Simulation summary

compound  space group  functional  result
AgCuHgGeS4  I-4  r²SCAN  bulk modulus 69 GPa
HfRh3Ge2  P63/mmc  r²SCAN  density 11.56 g/cm³; energy above competing phases 9 meV/atom; cohesive energy 5.86 eV/atom; states at Fermi level 0.26 per eV per atom